formula, symmetry, theory, remark, energy of mixing from MoC and NbC in the P-6m2 structure [meV/atom]
Nb5MoC6, P-62m, DFT (LDA), doubtful: it includes the strain energy of another functional's geometry, 10.33